First-principles data

crystal  system  theory  remark  0/-1 trap level above the valence band edge of 4H-SiC [eV]  0/-2 trap level above the valence band edge of 4H-SiC [eV]
C on Si's site near the interface of nitrided SiO2 on the polar faces of 4H-SiC  3.9 Å into the 4H-SiC from interface 2, the C face, (000-1), of 4H-SiC against nitrided SiO2, at a site bonded to 4 C  HISS  one site in one model; one charge is only metastable; the same calculation in HSE06 missed its lab check  4.12  3.79